LAK on r²SCAN geometries predicts that a Zn atom (bonded to 4 O; 3.46 Å from the defect) at an O vacancy (charge +2; the missing O was bonded to 1 In and 2 Ga; nearest metals Ga at 1.9 Å, Ga at 2.2 Å, In at 2.7 Å, Ga at 3.2 Å and Zn at 3.5 Å) in reduced-density amorphous InGaZnO4 (ρ = 5.24 g cm⁻³) (remark: such values missed their lab check; a learned potential made the glass) has a C_Q(⁶⁷Zn) of 23.1 MHz.